crystal; symmetry; measured; functional; remark; formation energy from the elements [eV per atom]
indium antimonide; P6̄m2; InSb (F-43m): formation enthalpy -7.44 kcal/mol, or -0.161 eV/atom (298 K); rev-vdW-DF2; -; 0.11
HfRh4Ag2Si; P4/mmm; -; optB88-vdW; -; -0.37
Fe₂AlB₂; Cmmm; -; PBEsol; -; -0.46
GdCoPb₅; P4/mmm; -; PET-OMat-S (machine-learned potential); -; -0.03
Ti₃Co₃RhAl; C222₁; -; PET-OMat-S (machine-learned potential); -; -0.57
Sn₂HfF₈; C2/m; -; vdW-DF2; doubtful: it includes the strain energy of another functional's geometry; -3.32
Ba₂CuPd₃Zn₄; C222; -; r2SCAN; -; -0.41
ordered WSe₁.₅Te₀.₅; R3m; -; optB88-vdW; doubtful: it includes the strain energy of another functional's geometry; -0.39
Ba2CdSe3; Pnma; -; PBEsol; -; -1.60
ordered Sn₀.₅Ge₀.₅O₂; Cmmm; -; SevenNet-0 (machine-learned potential); -; -1.64
Cr₃Fe₃Ge₂; R32; -; PBEsol; -; -0.04
Mg2Zn2SSe3; R3m; -; MS-PBEl; doubtful: it includes the strain energy of another functional's geometry; -0.97
ordered SnS₀.₄Se₀.₈Te₀.₈; P3m1; -; HSE06+D3(BJ); doubtful: it includes the strain energy of another functional's geometry; -0.29
triclinic magnesium pyrovanadate; -; formation enthalpy -2835.9 kJ/mol (triclinic, 298 K); r2SCAN; -; -2.81
CrPt₅; P4/mmm; -; PBEsol; -; -0.11
Al₄Fe₂IrRh; P4/mmm; -; r2SCAN; doubtful: it includes the strain energy of another functional's geometry; -0.62
Ta3Mn8Cd; P3m1; -; GAM; doubtful: it includes the strain energy of another functional's geometry; 0.26
Rh2CoSb; I4/mmm; -; vdW-DF2; doubtful: it includes the strain energy of another functional's geometry; 0.12
PdAuIn; I4mm; -; r2SCAN; -; -0.35
Hf₂MoCoIr₂Si₃; Amm2; -; PBEsol; -; -0.89
carbon dioxide; Pbcn; -; LDA; -; -1.42
AlSBr; C2/m; -; rev-vdW-DF2; -; -1.29
MgYRh₂Ge₂; P3̄m1; -; r2SCAN; -; -0.84
Ti5MoCo4; P4/mmm; -; PBEsol; -; -0.35
Mg3Pb3Se5Te; P3m1; -; HSE06; doubtful: it includes the strain energy of another functional's geometry; -0.86
ordered Ba₀.₅Sr₀.₅AgAs₀.₅Sb₀.₅; Imm2; -; optPBE-vdW; doubtful: it includes the strain energy of another functional's geometry; -0.80
YIn₂BiTe₄; P2/m; -; rSCAN; doubtful: it includes the strain energy of another functional's geometry; -0.70
VPdPt; Fddd; -; PBEsol; -; -0.46
RbNaRhF₆; P312; -; WC; doubtful: it includes the strain energy of another functional's geometry; -2.14
YTiZr₆; P6̄m2; -; PBEsol; -; 0.07
palladium silicide; P6₃/mmc; Pd2Si (P-62m): formation enthalpy -240.2 kJ/mol; PBEsol; -; -0.56
Mg2PbSnTe4; P2/m; -; PBEsol; -; -0.56